{"formula": "excess hydrogen atom in a-Ti37Al27C36", "case": "single-cell value, site of lowest energy, neighbors Ti (1.92 Å), Ti (1.94 Å), Ti (1.98 Å), Ti (2.42 Å)", "xc": "DFT-r2SCAN", "remark": "a learned potential made the glass", "Bader charge of H [e]": -0.68, "rough partial volume of H [Å³]": 1.4, "largest displacement of a host atom (one of Al) [Å]": 0.19}
{"formula": "interstitial F at the Σ5 (210)[001] symmetric tilt grain boundary in CsCl-type NiAl", "case": "2.73 solute atoms per nm²", "xc": "PBEsol + Landauer transport", "remark": "the same calculation in r2SCAN missed its lab check on pure metals' clean boundaries; the solute changed the boundary's structure; may not be converged", "specific resistance added to the clean boundary's [fΩ m²]": 0.363, "specific resistance [fΩ m²]": 1.15, "mean electron reflection probability [%]": 54.0, "Landauer conductance per area [×10¹⁵ S/m²]": 0.4709}
{"formula": "monoclinic hafnia", "case": "nearest-neighbor C_O–C_O pair, charge -1, spin 1/2, on the O site with 4 Hf at a mean 2.20 Å and the O site with 3 Hf at a mean 2.08 Å, about C1 symmetry, nucleus: Hf with 6 O at 2.02 to 2.51 Å and 1 C at 2.23 Å, 2.23 Å from the atom with the most spin", "xc": "DFT-HSE06", "remark": "hardly checked against measurements for such a metal; the orbital term is left out, and may be large; the isotropic part lacks core polarization", "principal ¹⁷⁷Hf hyperfine value (smallest in size) [MHz]": -21.4, "principal ¹⁷⁷Hf hyperfine value (middle in size) [MHz]": -27.8, "principal ¹⁷⁷Hf hyperfine value (largest in size) [MHz]": -31.6}
{"formula": "BN (boron nitride)", "sg": "F-43m", "case": "La_B center, neutral charge state", "xc": "DFT-HSE06", "remark": "from a small supercell, whose images affect the defect strongly", "distance from La to N (the 4 nearest N) [Å]": 2.03, "stretching force constant between La and N (the 4 nearest N) [eV/Å²]": 23.8}
{"formula": "(100)-oriented Si0.5Ge0.5 with every surface dimer passivated as Si–OH and Ge–H, on alternate sides of the dimer row", "case": "etch step (*Ge)(*GeH)(*Si)Si(OH) + H2O(g) + H2O(g) → (*GeH)(*Si)Si(OH)2 + *GeH + H2O(g) (H2O breaking the Si-Ge back bond, with a second H2O as the proton's relay), 1.22 nm² surface cell, reaction at Si breaking its 2.39 Å bond, initial-state bond distances 1.66 Å (O), 2.36 Å (Si), 2.39 Å (Ge) and 2.47 Å (Ge)", "xc": "transition-state theory on RPBE//r²SCAN+rVV10", "remark": "r2SCAN+rVV10 missed its lab check on barriers; a higher saddle may lie on the way; a lower path may exist; one random arrangement of the alloy", "log10 of the rate constant of crossing the barrier in s⁻¹ (from the adsorbed state, 25 °C)": -20.5, "log10 of the rate constant of crossing the barrier in s⁻¹ (from the adsorbed state, 250 °C)": -7.0, "log10 of the rate constant of crossing the barrier in s⁻¹ (from the adsorbed state, 600 °C)": 0.1}
{"formula": "the reaction NH* → H* + N* on Co(0001)", "xc": "r²SCAN+rVV10//rev-vdW-DF2", "remark": "not checked against measurements", "reaction energy (each species adsorbed separately) [eV]": 0.38}
{"formula": "gas-phase reaction Ta(NtBu)H(NEtMe)2 → Ta(NtBu)(NEtMe) + HNEtMe", "xc": "PBE0-D3(BJ)", "magnitude of the transition state's imaginary frequency [cm-1]": 1050, "Ta-H distance in the transition state (breaking bond) [Å]": 1.952, "Ta-N distance in the transition state (breaking bond) [Å]": 2.085, "N-H distance in the transition state (forming bond) [Å]": 1.258}
{"formula": "bare Mo(110)", "case": "reaction HfCl4 → HfCl3* + Cl* at a full inhibitor layer of pyridine (bound by pyridine → C5H4N* + ½ H2; 4.6 per nm²), less one molecule per cell,, 1.54 nm² cell", "xc": "optB88-vdW//r²SCAN+rVV10", "remark": "not checked against measurements; the inhibitors move aside, over an unknown barrier", "reaction energy (from the separated reactants to the adsorbed products) [eV]": -0.96}
{"formula": "gas-phase EI fragmentation pathway GeH2F2 + e⁻ → GeHF2 + H⁺ + 2e⁻", "xc": "B2GP-PLYP-D3(BJ)//ωB97X-D3(BJ)", "remark": "not checked against measurements", "thermochemical threshold energy at 0 K [eV]": 17.07}
{"formula": "reaction RuCp2* + H* → Ru(Cp)* + CpH* on Ru(10-11)", "xc": "RPBE//rev-vdW-DF2", "remark": "this method puts whole depositions too far uphill", "reaction energy (each species adsorbed separately) [eV]": -1.79}
{"formula": "bare TiN(100)", "case": "reaction [C4H9S]* + MoO2Br2 → Br* + [C4H9S]MoO2Br* at a full inhibitor layer of butanethiol (bound by BuSH → C4H9S* + ½ H2; 5.6 per nm²), less one molecule per cell,, 1.78 nm² cell, gas at 10 Pa", "xc": "transition-state theory on optB88-vdW//r²SCAN+rVV10", "remark": "not checked against measurements; a higher saddle may lie on the way; from a constrained structure, not a true saddle; its electronic state is in doubt; the reference layer relaxed to a lower form; the top may be a constrained point on the way into the layer; with estimated vibrations", "Arrhenius activation energy of the reaction from the adsorbed state (400 °C) [eV]": 0.69, "log10 of the rate constant of the reaction from the adsorbed state in s⁻¹ (400 °C)": 7.1, "log10 of the forward rate per site in s⁻¹, ignoring the reverse reaction (400 °C)": -2.6}
{"formula": "reaction SiH3(SH)(g) → SiH3(g) + SH(g)", "xc": "r²SCAN-D4//ωB97X-D3(BJ)", "remark": "not checked against measurements", "bond dissociation energy at 0 K [eV]": 3.56}
{"formula": "monatomic Cl adsorbed on the OH- and H-covered (10-10) face of GaN (one OH on every outermost Ga, one H on every outermost N)", "case": "surface concentration 1.01E14 cm-2", "xc": "r²SCAN+rVV10", "shortest bond from adsorbate Cl to surface O [Å]": 2.37, "shortest hydrogen bond (O-H···Cl, from the surface's H to the acceptor) [Å]": 2.36}
{"formula": "otherwise bromine-terminated Si(001) 2x1 surface", "case": "reaction SiH3CH3(g) → SiH2CH3* + H* (dissociative adsorption) at the two atoms of one dimer (bare Si and bare Si), surface cell area 2.36 nm²", "xc": "r²SCAN+rVV10", "remark": "not checked against measurements", "adsorption energy before reaction (negative if bound) [eV]": -0.77, "reaction energy (from the separated reactants to the product) [eV]": -2.46}
{"formula": "gaseous BMe2(OtBu)", "case": "name: (tert-butoxy)dimethylborane", "xc": "ωB97M-V//ωB97X-D3(BJ)", "change in the cation's energy on relaxing from the neutral's geometry [eV]": -0.63}
{"formula": "an O vacancy near the interface of amorphous Al2O3 on amorphous SiO2", "case": "5.9 Å into the amorphous SiO2 from interface 1, at a site bonded to 2 Si", "xc": "DFT-HSE06", "remark": "one site in one model", "net spin moment (charge state 0) [μB]": 0.00, "shortest distance across the vacancy, Si-Si (charge state 0) [Å]": 2.81}
{"formula": "an adlayer of Cp on Si-terminated TiSi(210) (axes b < c < a)", "case": "1.95 nm² cell", "xc": "rev-vdW-DF2", "remark": "not checked against measurements; the surface itself rearranges", "mean formation energy per adsorbate (3.1 per nm², against CH4(g) and H2(g)) [eV]": 4.87, "mean formation energy per adsorbate (3.6 per nm², against CH4(g) and H2(g)) [eV]": 5.01, "mean formation energy per adsorbate (4.1 per nm², against CH4(g) and H2(g)) [eV]": 5.16}
{"formula": "wurtzite-type ZnO with strontium substituted on 16.7% of the cation sites", "case": "unstressed, one Zn40Sr8O48 SQS, +P to −P along the lowest unconstrained path located, 48 f.u. switched", "xc": "HSE06 on r²SCAN+rVV10 geometries", "remark": "not checked against measurements", "switching barrier [meV per formula unit]": 30.6}
{"formula": "single gas-phase pair of neutral Xe and Re atoms", "case": "collision treated classically, repulsive wall only, lowest state found, as a function of relative translational energy", "xc": "scalar-relativistic ωB97M-V", "remark": "not checked against measurements", "momentum-transfer cross section (at 100 eV) [Å²]": 5.95, "momentum-transfer cross section (at 300 eV) [Å²]": 3.83, "momentum-transfer cross section (at 1000 eV) [Å²]": 2.19, "momentum-transfer cross section (at 3000 eV) [Å²]": 1.23}
{"formula": "Ta(NMe2)5 adsorbed on bare Rh(111)", "case": "coverage 1.01 per nm², intact", "xc": "r²SCAN+rVV10", "remark": "at best metastable, as a reacted form is lower in r2SCAN+rVV10", "largest change in C-H bond length on adsorption [Å]": 0.023}
{"formula": "clean Pt(111)", "case": "ordered monolayer of the thiol C8H18S (R-SH → RS* + ½ H2, R = octyl), packing density 5 molecules/nm², 1 per supercell", "xc": "r²SCAN+rVV10 on rev-vdW-DF2 geometries", "remark": "not checked against measurements", "reaction energy per molecule (from the uncoated surface and the gas, negative if favourable) [eV]": -2.17, "work function of the uncoated surface [eV]": 5.84}
{"formula": "Y,Ta-codoped polar orthorhombic HfO2 (Pca2₁) with 12.5% Y and 12.5% Ta on the cation sites", "case": "at zero stress, one Hf24Y4Ta4O64 SQS realization, spatially uniform switching, roles of polar and spacer layers exchanged", "xc": "HSE06 on r²SCAN+rVV10 geometries", "remark": "not checked against measurements; may be too low, as this method's own top may lie elsewhere; another path to the same state is lower", "switching barrier [meV per formula unit]": 27.5}
{"formula": "single gas-phase pair of neutral Fe and I atoms", "case": "lowest state identified, negative values mean the iodine end is negative", "xc": "scalar-relativistic r²SCAN", "dipole moment (1.3 Å apart) [D]": -0.78, "dipole moment (1.4 Å apart) [D]": -1.37, "dipole moment (1.5 Å apart) [D]": -1.71, "dipole moment (1.6 Å apart) [D]": -1.95, "dipole moment (1.8 Å apart) [D]": -2.40, "dipole moment (2 Å apart) [D]": -2.91}
{"formula": "Si–O bond cleavage in Si(OH)3-OSi(OH)3 (a cluster model of SiO2) by OH⁻ in aqueous solution", "case": "1 M etchant, 6 more waters treated explicitly, associative channel, distinct from the lowest-lying path found", "xc": "ωB97M-V/C-PCM//B3LYP-D4", "remark": "this method missed its lab check", "Gibbs energy barrier at 25 °C (largest rise from the reactants or any minimum reached first) [kJ/mol]": 69.2}